{"formula": "hexagonal CaAgP (10-10) grown on rhombohedral Al2O3 (0001)", "xc": "r2SCAN+rVV10", "interface separation energy [J/m^2]": 1.83, "minimum interfacial distance [angstrom]": 2.28, "interface dipole barrier [eV]": 0.0260}
{"formula": "cubic YMg (110) grown on B2 HoMg (110)", "xc": "r2SCAN+rVV10", "interface separation energy [J/m^2]": 2.30, "minimum interfacial distance [angstrom]": 3.28, "work function difference (YMg minus HoMg) [eV]": -0.0123}
{"formula": "Fm-3m TiN(100) on I-42m Ag2BaGeS4(001)", "xc": "r2SCAN+rVV10", "remark": "this method failed a lab check: work of separation", "interface separation energy [J/m^2]": 0.723}
{"formula": "tetragonal NbP (103) grown on monoclinic ZrSe3 (001)", "xc": "r2SCAN+rVV10", "remark": "this method failed a lab check: work of separation", "interface separation energy [J/m^2]": 0.526}